Simulation summary

| Formula | Symmetry | Theory | D(EF) [per eV per atom] |
|---|---|---|---|
| PdPt₂Se₄ | Fd3̄m, #227 | r2SCAN meta-GGA | 0.18 |